First-principles data

Formula  System  Functional  Remark  Core-level Ga 2p binding-energy shift (relative to its element's mean in the defect-free film) [eV]
amorphous In-Ga-Zn oxide (In:Ga:Zn = 3:2:1)  Ga atom (with a share of the trapped electrons; neighbours O at 1.85, 1.88 and 1.98 Å; nearest metal In at 2.88 Å; 1.82 Å from the defect) at an O vacancy (charge 0; the missing O was bonded to 1 In and 2 Ga; nearest metals In at 1.7 Å, Ga at 1.8 Å, Ga at 2.6 Å, Ga at 3.1 Å and In at 3.8 Å)  LAK ΔSCF on r²SCAN geometries  not checked against measurements; a learned potential made the glass  -0.49
amorphous Ga2O3  Ga atom (neighbours O at 1.84, 1.84 and 1.94 Å; H at 1.54 Å; nearest metal Ga at 2.92 Å; 1.54 Å from the defect) at an O vacancy with one H 3.0 Å away (charge -1; as H on metal; the missing O was bonded to 3 Ga; the metals nearest to the vacant site are Ga at 1.5 Å, Ga at 1.8 Å, Ga at 2.3 Å, Ga at 3.2 Å and Ga at 3.5 Å)  LAK ΔSCF on r²SCAN geometries  not checked against measurements; a learned potential made the glass; metals trap two of the electrons; without the cell's charged background, about 0.2 eV higher per unit of positive charge  -0.85
amorphous oxide with a metal composition of In:Ga:Zn = 1:3:6  Ga atom (with a share of the trapped electrons; neighbours O at 1.86, 1.88 and 1.90 Å; nearest metal Zn at 2.45 Å; 1.64 Å from the defect) at an O vacancy (charge 0; the missing O was bonded to 1 Ga and 3 Zn; nearest metals Zn at 1.5 Å, Ga at 1.6 Å, Zn at 2.0 Å, Zn at 2.7 Å and Zn at 3.5 Å)  r²SCAN ΔSCF  not checked against measurements; a learned potential made the glass  -0.58
a-Ga-Zn-O (cation ratio Ga:Zn = 1:1)  Ga atom (neighbours O at 1.81, 1.83 and 1.88 Å; H at 1.60 Å; nearest metal Zn at 2.89 Å; 1.53 Å from the defect) at an O vacancy holding two H (charge +2; as one H on metal and a hydroxyl; the missing O was bonded to 2 Ga and 1 Zn; nearest metals Ga at 1.5 Å, Zn at 2.4 Å, Ga at 2.5 Å, Zn at 3.1 Å and Zn at 3.3 Å)  r²SCAN ΔSCF  not checked against measurements; a learned potential made the glass; without the cell's charged background, about 0.2 eV higher per unit of positive charge  0.31